amorphous indium gallium zinc oxide with an atomic ratio of In:Ga:Zn = 4:2:3, O atom (bonded to 2 In and 2 Zn; 3.63 Å from the defect) at an O vacancy (charge +2; the missing O was bonded to 2 In, 1 Ga and 1 Zn; nearest metals Zn at 2.0 Å, In at 2.3 Å, In at 2.4 Å, Ga at 2.5 Å and Ga at 2.7 Å) / HSE06 on r2SCAN geometries (remark: such values missed their lab check; a learned potential made the glass; the sign means little, as η is near 1) / ¹⁷O C_Q: 3.11 MHz
Ca-Hf co-doped wurtzite GaN with 8.33% Ca and 8.33% Hf on the cation sites, (0001) film, equibiaxial strain +2%, one SQS realization (Ga₄₀Ca₄Hf₄N₄₈), single polarization domain / DFT (LDA) (remark: not checked against measurements) / piezoelectric coefficient e33: 1.58 C m⁻² / piezoelectric coefficient e31: -0.34 C m⁻² / piezoelectric coefficient e15: -0.22 C m⁻² / piezoelectric modulus e31,f of a laterally clamped film: -0.96 C m⁻²
monoclinic HfO₂ (P2₁/c, monoclinic), C_O-Si_Hf associate, charge +2, at a 3-fold site of O, C1 symmetry, local vibrational mode: the highest of 2 / DFT-r2SCAN (remark: its lab check passed, but had no case like this) / harmonic isotopic shift Δν relative to ¹²C on ¹³C labeling of the defect's C atom: -26.5 cm-1 / Δω_harm (²⁸Si→³⁰Si at defect Si): -2.7 cm-1 / harmonic wavenumber shift Δν for ¹⁸O-for-¹⁶O substitution at one oxygen atom 1.43 Å from the defect's carbon: -9.4 cm-1
amorphous Si3N4 with 4.3 NH2 and 4.3 NH per nm², reaction Ru(chd)(CO)3 → Ru(chd)(CO)2* + CO (Ru(chd)(CO)3 = tricarbonyl(1,3-cyclohexadiene)ruthenium) at a full inhibitor layer of acetylacetone (enol) (bound by Hacac + NH2* → C5H7O2* + NH3; 3.4 per nm²), 1.16 nm² cell, gas at 10 Pa / transition-state theory on optB88-vdW//r2SCAN+rVV10 (remark: not checked against measurements; from a constrained structure, not a true saddle; its edge-sharing tetrahedra may be unusually reactive; one patch of a glass that a learned potential made; the final products' energy is unknown; the slab has a lower form; with estimated vibrations) / log10(net TOF / s⁻¹) at 150 °C, without competing reactions: -59.0 / log10(net TOF / s⁻¹) at 250 °C, without competing reactions: -47.9 / log10(net TOF / s⁻¹) at 350 °C, without competing reactions: -40.3
clean (111) surface of Ir, reaction WF5* → WF4* + F* (further dissociation; following WF6 → WF5* + F*; the grafted W is bonded to three Ir of the surface), 1.02 nm² supercell / r2SCAN+rVV10 (remark: not checked against measurements) / reaction barrier referenced to the starting point of the path: 0.25 eV / energy barrier of the reverse step: 0.06 eV
CoCp2 adsorbed on bare Si(100), with buckled dimers (p(2×2)), 0.85 intact molecules per nm² / ωB97M-V//r2SCAN+rVV10 (remark: the same calculation in r2SCAN+rVV10 missed its lab check; partly dissociated, with a bond stretched by over 18%) / Ead (negative values indicate attraction to the surface): -2.33 eV
the gas-phase dissociative electron attachment e⁻ + AlH(OH2) → AlH⁻ + H2O / CCSD(T)//ωB97X-D3(BJ) (remark: not checked against measurements; a structure keeps a stray imaginary mode) / Eth (thermochemical, 0 K): 0.16 eV
α-AlF₃ (011̄2) surface with one additional AlF₃ unit on it, reaction Al* + 3 F* + Sn(acac)2(g) → AlF2(acac)(g) + SnF(acac)(g) at the added Al atom (originally bonded to 5 F), 1.92 nm² supercell / ωB97M-V//r2SCAN+rVV10 (remark: r2SCAN+rVV10 missed its lab check on which materials etch) / overall ΔE per removed atom: 1.96 eV
Al at the (10-12)[1-210] symmetric tilt grain boundary in hcp Ru, substituting for Ru, 2.92 solute atoms per nm² / DFT-r2SCAN / minimum Al-Ru distance: 2.53 Å / net Bader charge of the Al solute atom: 2.15 e / additional expansion perpendicular to the boundary plane vs. the clean boundary: -0.04 Å
amorphous InGaZnO4, O atom (bonded to 1 In, 1 Ga and 1 Zn; 3.01 Å from the defect) at an O vacancy holding one H (charge -1; as H on metal; the missing O was bonded to 2 In and 1 Ga; nearest metals In at 1.9 Å, In at 2.5 Å, Ga at 3.1 Å, Ga at 3.7 Å and Ga at 3.8 Å) / HSE06 on r2SCAN geometries (remark: such values missed their lab check; a learned potential made the glass; it may ionize in a larger cell; metals trap two of the electrons, and in HSE06 such forms are almost never as stable as charge +1) / ¹⁷O C_Q: 5.34 MHz
the gas-phase dissociative ionization e⁻ + TiH → Ti⁺ + H + 2 e⁻ / r2SCAN-D4//ωB97X-D3(BJ) (remark: not checked against measurements) / Eth (thermochemical, 0 K): 9.10 eV
Mg-Zr co-doped wurtzite GaN with 8.33% Mg and 8.33% Zr on the cation sites, zero stress, single Ga₄₀Mg₄Zr₄N₄₈ SQS, homogeneous polarization switching via the nonpolar h-BN-like phase / DFT (LDA) (remark: not checked against measurements) / ΔEsw (switching barrier): 330.6 meV per formula unit / energy of the polarization-reversed state with respect to the starting state, for a fixed dopant arrangement: 3.0 meV per formula unit / spontaneous polarisation along c, taken as half the switched charge: 128.0 μC/cm2
methyl-terminated OSG (SiCOH) with Me/Si ≈ 0.67 (Si₂₇C₁₈O₄₅H₅₄ cell), one Ne atom, lowest-energy interstitial site of one cell, centre 2.84 Å from the nearest pristine host atom, shortest contact with the host Ne···H 2.85 Å, static configuration / r2SCAN+rVV10 (remark: the glass is a bond-switching model) / maximum guest harmonic frequency in the frozen-host approximation: 60 cm-1 / 2nd largest harmonic wavenumber of the guest species with the host immobilized: 40 cm-1
silanol-terminated SiO₂ (α-cristobalite, (101) face) with 4.9 single ≡Si–OH sites per nm², O atom (in C6H20GeHfN3O3; bonded to H and Ge; donating an H bond to N; one of 2 alike) of the adsorbed product of the step Ge-O-H* + Hf(NMe2)4 → Ge-O-Hf(NMe2)3* + HNMe2 (earlier: GeCl4 binds at O-H and loses Cl as HCl, then H2O replaces the grafted group's Cl with OH, releasing HCl (three times)), adsorbed at an areal density of 0.61/nm² / HSE06 ΔSCF on r2SCAN+rVV10 geometries (remark: its lab check passed, but had no case like this; the product may have lower forms) / O 1s core-level binding energy (CLBE, from the surface's pre-adsorption vacuum level, aligned to one measured peak): 537.19 eV / O 1s binding energy shift relative to the substrate peak: -0.76 eV
yttrium-doped HfO₂ in the polar Pca2_1 phase, Y on 12.5% of cation sites with compensating V_O on 3.12% of O sites, stress-free, single Hf₂₈Y₄O₆₂ special quasirandom structure, lowest-barrier path found without constraints for polarization reversal in 32 formula units / r2SCAN+rVV10 (remark: not checked against measurements; its saddle is one of uniform reversal) / ΔEsw (switching barrier): 35.7 meV per formula unit
Si2H6 adsorbed on bare C54-TiSi2(001), coverage 0.64 per nm², intact / r2SCAN+rVV10 (remark: partly dissociated, with a bond stretched by over 18%; the thin slab distorts; the surface is metastable, as it has a lower form; at best metastable, as a reacted form is lower in r2SCAN+rVV10) / surface preparation energy (distortion to the adsorption geometry): 0.33 eV / E_def(adsorbate): 4.60 eV / ΔE_int of the deformed adsorbate and slab: -6.59 eV / non-local van der Waals contribution to the adsorption energy: -0.40 eV